Calculated properties

Q: What does HSE06 hybrid DFT give for the Co interstitial in alpha-Ga2O3 (remark: a lower state may be missing; this method missed its lab check on levels)?
A: The no-phonon line energy for hole trapping by the defect in charge state +1 is 3.70 eV, the relaxation energy for hole capture in charge state +1 is 1.21 eV, the mean phonon energy ħω for hole capture at q = +1 is 65 meV, the lower limit of the Huang-Rhys parameter for hole capture at q = +1 is 18.6, the classical nonradiative hole-trapping barrier (defect charge +1 before capture) is 1.27 eV and the PL band maximum ħω_max for radiative capture of a VBM hole in charge state +1 is 2.48 eV.

Q: What does r2SCAN meta-GGA give for a Ga atom (bonded to 5 O; to 4 O without the defect; 3.39 Å from the defect) at interstitial H (charge -1; as a hydroxyl; nearest metals Zn at 2.6 Å, Ga at 2.6 Å, Ga at 2.7 Å, In at 3.3 Å and In at 3.3 Å) in non-crystalline In–Ga–Zn oxide with [In]:[Ga]:[Zn] = 1:3:2 (remark: such values missed their lab check; a learned potential made the glass; metals trap two of the electrons, and in HSE06 such forms are almost never as stable as charge +1)?
A: The ⁷¹Ga C_Q is -29.6 MHz and the EFG asymmetry parameter η is 0.38.

Task: estimate the HSE06 hybrid DFT result for the Ga–H complex (Ga_Si–H_i) in α-quartz SiO2 (charge -1, spin 1/2, about C1 symmetry, nucleus: O with 1 Si at 1.59 Å, 1 H at 1.66 Å and 1 Ga at 1.93 Å, 1.93 Å from the atom with the most spin) (remark: this charge is never the stable one).
Answer: isotropic ¹⁷O hyperfine constant A_iso -75.0 MHz, anisotropic ¹⁷O hyperfine coupling constant b (A∥ = a + 2b) -12.6 MHz, integrated spin magnetization in the atom's Voronoi volume 0.082 electrons, s-projected spin magnetization within the atom's PAW sphere 0.008 electrons and site-projected net spin of p character (PAW sphere) 0.058 electrons

Task: estimate the HSE06-D3(BJ)//r2SCAN+rVV10 result for the etch step (*Si)(*SiH)2SiH + H2O(g) + H2O(g) → (*Si)(*SiH)SiH(OH) + *SiH2 + H2O(g) (H2O breaking the Si-Si chain bond, with a second H2O as the proton's relay) on Si(110) surface with each topmost Si atom bonded to one H atom (in-plane cell area of 1.25 nm²) (remark: not checked against measurements).
Answer: energy of co-adsorption of both molecules prior to reaction (exothermic negative) -0.49 eV, net energy change from isolated reactants to isolated products 0.32 eV, ΔE_rxn from isolated reactants to adsorbed products (before desorption) 0.00 eV and desorption energy of the gas-phase product 0.32 eV

Task: estimate the r2SCAN+rVV10 result for the reaction O(surface) + Cl2(g) → 2 Cl(surface) + 1/2 O2(g) on initially clean monoclinic HfO2(-111) with 1.5 × 10¹⁴ O atoms per cm² replaced, each by 2 Cl atoms (cell area 1.31 nm²) (remark: not checked against measurements).
Answer: ΔE_r averaged over coverage from 0 to this value -1.77 eV

Q: What does DFT (PBEsol) give for TiO2:Sn (rutile, 3 Sn_Ti in 8 f.u.) (single SQS, zero stress, space group C2, ideal rutile axes with a ≤ b) (remark: not checked against measurements; functionals give different space groups)?
A: The unit-cell dimension a is 4.673 Å, the cell length b is 4.673 Å, the lattice parameter c is 3.042 Å, the unit-cell volume per formula unit (V/Z) is 33.21 Å^3 and the maximum deviation from 90° of the angles between lattice vectors is 0.3 deg.

Q: What does RPBE give for H2/θ-TaN(0001), bare Ta termination (coverage 1.12 per nm², reacted: split into 2 × H (on Ta), 1 H-H bond opened) (remark: the surface is metastable, as it has a lower form)?
A: The shortest bond from adsorbate H to surface Ta is 2.02 Å.

Q: What does r2SCAN+rVV10 give for Sb_4 cluster on the clean TiN(100) surface (lowest-energy structure found, unreacted with the surface) (remark: this method missed its lab check)?
A: The average adatom–adatom binding energy per atom of the cluster, isolated-adatom reference (positive = attractive) is 0.25 eV, the dissociation energy for loss of one atom as an isolated adatom is 0.58 eV, the average binding energy per atom of the supported cluster, free-atom reference (positive = bound) is 2.93 eV and the energy cost of dividing into two surface-bound clusters with 2 and 2 atoms is 1.57 eV.

Q: What does r2SCAN on r2SCAN+rVV10 geometries give for a surface Al atom (bonded to 3 O, and to Cl of the adsorbate; 0.4 Å above the adsorbate-free surface's top heavy atom; one of 2 alike) beside the adsorbed product of the step HfCl4 → HfCl3* + Cl* on clean α-Al2O3(0001) (adsorbed at an areal density of 0.73/nm²) (remark: the product may have lower forms)?
A: The ground-state Bader charge of Al is 2.47 e, the net Bader charge of the core-ionized aluminum atom, core-hole charge included is 2.87 e and the max–min spread in initial-state Al 2p3/2 chemical shifts among like atoms is 0.13 eV.

Task: estimate the HSE06 on r2SCAN+rVV10 geometries result for ZnO, layered hexagonal structure, planar layers (constrained) (film constrained in plane to the (0001) net of the wurtzite phase, equibiaxial strain +2%) (remark: this method missed its lab check).
Answer: computed band gap 2.9 eV

Q: What does DD-RSH-CAM give for B-site Cu in cubic BAs in F-43m, No. 216?
A: The shortest Cu–As bond length, q = +1 is 2.23 Å, the distance of the Cu atom from the lattice site, charge +1 is 0.06 Å, the shortest Cu–As bond length, q = 0 is 2.22 Å, the distance of the Cu atom from the lattice site, charge 0 is 0.04 Å, the shortest Cu–As bond length, q = -1 is 2.21 Å and the distance of the Cu atom from the lattice site, charge -1 is 0.04 Å.

Task: estimate the r2SCAN with semicore states result for a Ga atom (bonded to 5 O at 1.85 to 2.07 Å) in amorphous InGaZnO4 (sample 2, generated by quenching, no defect introduced) (remark: such values missed their lab check; a learned potential made the glass; the sign means little, as η is near 1).
Answer: ⁷¹Ga C_Q -24.2 MHz

Q: What does r2SCAN meta-GGA give for regular network O atom close to the interface of amorphous Al2O3 on amorphous InGaZn4O7 (2.1 Å into the amorphous Al2O3 from interface 2, total charge +1, reaction: O-H → H on another O, sought towards the channel's middle) (remark: one path at one site in one model; the products have a lower arrangement; only H's modes are counted; not checked against measurements)?
A: The zero-point vibrational energy (ZPVE) correction to the forward barrier height, with H is -0.132 eV, the ΔE_ZPE‡ (forward, D) is -0.093 eV, the zero-point energy correction to the reverse barrier for hydrogen is -0.138 eV, the zero-point correction to the reverse barrier with deuterium is -0.098 eV, the ΔZPE of reaction for H is 0.007 eV and the ZPE(final state) − ZPE(initial state), D isotope is 0.005 eV.

Q: What does RPBE//rev-vdW-DF2 give for the reaction 1/2 Co2(CO)8(g) + Si2H6(g) → CoSi2(s) + 4 CO(g) + 3 H2(g) (remark: this method missed its lab check, putting depositions too far uphill)?
A: The E_elec(products) − E_elec(reactants) is 1.28 eV, the reaction free energy at 200 °C with each gas at 1 bar is -2.35 eV, the reaction free energy at 300 °C with each gas at 1 bar is -3.03 eV and the reaction free energy at 400 °C with each gas at 1 bar is -3.71 eV.

Q: What does a mean-field microkinetic model on rev-vdW-DF2 (worse than guessing on published processes) give for thermal ALD of Ru on Ru(0001) from Ru(PhEt)(chd), then HI, then H2 (doses: 10 Pa for 2 s then 100 Pa for 10 s then 100 Pa for 10 s, with 5 s purges, PhEt: ethylbenzene, chd: 1,3-cyclohexadiene) (remark: this model missed its lab check; the model has no sink for the precursor's carbon, so any that stays limits growth; no growth of Ru, with solid C favoured; that may be false, as this functional puts deposition too far uphill)?
A: The net per-cycle Ru growth at 200 °C is 0.00 atoms/nm² and the net per-cycle Ru growth at 300 °C is 0.084 atoms/nm².

Q: What does harmonic transition-state theory on r2SCAN+rVV10//rev-vdW-DF2 give for loss of one H atom from adsorbed CH3NH to the surface, forming CH3N* and H*, on Si-terminated NbSi2(10-12) (remark: the same calculation in rev-vdW-DF2 missed its lab check on barriers)?
A: The log10 k_fwd (s⁻¹) at 200 °C is 1.0, the log10 k_fwd (s⁻¹) at 300 °C is 3.2, the log10 k_fwd (s⁻¹) at 400 °C is 4.8 and the 300 °C reverse rate constant per site at unit coverages, log10(k/s⁻¹) is 0.6.

Q: What does HSE06//r2SCAN+rVV10 give for the reaction HCl(g) → HCl(surface, split or whole) on 4.0 nm⁻² HCl adsorbed on β-Si3N4(0001) with 6.0 nm⁻² NH2 and 6.0 nm⁻² NH (cell area 1.50 nm²) (remark: not checked against measurements)?
A: The ΔE_r averaged over coverage from 0 to this value is -0.86 eV and the mean differential reaction energy over the coverage step from 2.7 per nm² to this coverage is -0.56 eV.

Task: estimate the LAK result for a V_N in an a-HfO2 stack with TiN(111) electrodes on both sides and 5.2 excess O/nm² (depth in electrode 3.6 Å (from interface 1), coordination 6 Ti, sheet density 8.6×10¹³ cm⁻²) (remark: one site in one model; the oxide holds a little charge at the Fermi level; only its sign was checked against measurements).
Answer: shift in electron barrier height (positive if the EWF increases) -0.01 eV

Q: What does DFT (PBEsol) give for the band of the Ga-H stretch of GaH bonded to three N (one mode per cell) at the reacting site before the step H* + H* → H2(g) (at two bonded surface atoms (Ga-H and N-H)) on otherwise clean GaN(10-10) (simulation cell of 1.3 nm²)?
A: The ω_harm is 1944 1/cm.

Task: estimate the DFT (PBEsol) result for Pca2₁ Hf0.5Zr0.5O2 (coherently strained (001) film, -3% biaxial, disorder represented by one Hf16Zr16O64 quasirandom cell, single ferroelectric domain, 1-axis long, 3-axis parallel to the fluorite-referenced polarization) (remark: not checked against measurements).
Answer: elastic modulus C11 475 GPa, elastic modulus C22 393 GPa, elastic modulus C33 423 GPa, elastic modulus C23 162 GPa, elastic modulus C13 153 GPa and elastic modulus C12 221 GPa

Q: What does ωB97M-V//PBE0-D3(BJ) give for gaseous MnF2?
A: The ground-spin-state multiplicity is 6.

Task: estimate the rev-vdW-DF2 result for CHC(O)O(ads) → CC(O)O(ads) + H(ads) on the Mo(321) surface (remark: this method missed its lab check).
Answer: forward barrier E_a,fwd, referenced to the adsorbed reactant 0.42 eV

Task: estimate the rev-vdW-DF2 result for an adatom of oxygen on the (110)-oriented copper surface (1.8 × 10¹⁴ O atoms/cm², lowest-energy position).
Answer: height h of O above the top atoms of the bare surface 0.72 Å, distance from the oxygen atom to its nearest copper neighbor 1.88 Å and AIM atomic charge q_O -0.95 e

Q: What does ωB97M-V//ωB97X-D3(BJ) give for the electron-induced dipolar dissociation of gaseous SiCl2Br2 into Br⁻ and SiCl2Br⁺ (remark: not checked against measurements)?
A: The 0 K thermochemical threshold energy is 8.30 eV.

Task: estimate the LAK ΔSCF on r2SCAN geometries result for a metal with a share of the trapped electrons at interstitial H (charge -1; with two electrons trapped on metals) in a-Ga-Zn-O (cation ratio Ga:Zn = 1:2) (remark: not checked against measurements; a learned potential made the glass; some sites may ionize in a larger cell; some sites include a lasting rearrangement of the glass; most sites are probably less stable than at charge +1).
Answer: 1σ spread of the Ga 2p core-level binding-energy shift over 5 sites where that atom is Ga 0.25 eV and 1σ spread of the Zn 2p core-level binding-energy shift over 9 sites where that atom is Zn 0.27 eV

Task: estimate the DFT-LDA result for TiO2:Y (rutile, 2 Y_Ti + 1 V_O in 8 f.u.) ((101) epilayer commensurately strained on RuO2, most stable atomic arrangement identified, sp. gr. P1, crystallographic axes of ideal rutile) (remark: not checked against measurements; the rutile cell is partly reconstructed).
Answer: unit-cell dimension a 4.596 Å, cell length b 4.438 Å, lattice parameter c 3.182 Å, unit-cell volume per formula unit (V/Z) 32.12 Å^3 and maximum deviation from 90° of the angles between lattice vectors 6.9 deg

Q: What does LC-ωPBE-D3(BJ)/SMD//B3LYP-D4 with no outer waters give for the aqueous conversion of [Y(C2H4NO2)(H2O)6]²⁺ (dodecahedral, singlet, ligand bound by 1 amine N and 1 carboxyl O) to [Y(C2H4NO2)(H2O)7]²⁺ (capped square antiprismatic, singlet, ligand bound by 1 amine N and 1 carboxyl O) (balanced by liquid water; ligand, in any protonation state: glycinate) (remark: not checked against measurements)?
A: The change in standard Gibbs free energy at 25 °C is 23.2 kJ mol⁻¹.

Q: What does HSE06 ΔSCF on r2SCAN geometries give for a hydroxyl's O at interstitial H (charge +1) in non-crystalline In–Ga–Zn oxide with [In]:[Ga]:[Zn] = 3:2:1 (remark: a learned potential made the glass; some sites include a lasting rearrangement of the glass)?
A: The O 1s binding energy shift scatter (1σ, 8 sites) is 0.31 eV.

Q: What does ωB97M-V//PBE0-D3(BJ) give for gaseous ScI (remark: spin-contaminated; a ground state's spin is unsure)?
A: The E(triplet) − E(singlet) is 1.1 kJ mol⁻¹.

Q: What does RPBE//rev-vdW-DF2 give for Al(CH3CH(CH2)CH3)3 adsorbed on Al-terminated θ-CuAl2(001) precovered with 1.6 acac per nm² (1.83 nm² cell, acac: acetylacetonate) (remark: the same calculation in rev-vdW-DF2 missed its lab check on clean surfaces)?
A: The adsorption energy, with more negative values meaning stronger binding is 1.74 eV.

Task: estimate the r2SCAN meta-GGA result for an In atom (bonded to 6 O; 3.49 Å from the defect) at interstitial H (charge -1; as a hydroxyl; nearest metals Zn at 2.5 Å, Zn at 2.5 Å, Zn at 2.6 Å, Zn at 2.6 Å and In at 2.7 Å) in a-In-Zn-O (cation ratio In:Zn = 1:2) (remark: not checked against measurements; a learned potential made the glass; it may ionize in a larger cell; metals trap two of the electrons, and in HSE06 such forms are almost never as stable as charge +1; without the cell's charged background, about 0.2 eV higher per unit of positive charge; with the core hole its sign may differ).
Answer: In 1s BE shift (initial state only) vs. mean In BE of the defect-free film -0.07 eV and initial-state indium 1s core-electron binding energy minus that of the same atom without the defect -0.23 eV

Q: What does LAK on r2SCAN geometries give for an O atom (bonded to 1 In and 3 Zn; 3.81 Å from the defect) at an O vacancy holding one H (charge -1; as H on metal; the missing O was bonded to 2 In and 2 Zn; nearest metals In at 2.2 Å, In at 2.2 Å, Zn at 2.5 Å, Zn at 2.9 Å and Zn at 3.0 Å) in non-crystalline In–Ga–Zn oxide with [In]:[Ga]:[Zn] = 2:1:2 (remark: such values missed their lab check; a learned potential made the glass; it may ionize in a larger cell; metals trap two of the electrons, and in HSE06 such forms are almost never as stable as charge +1; includes a lasting rearrangement of the glass)?
A: The ¹⁷O C_Q is 1.36 MHz.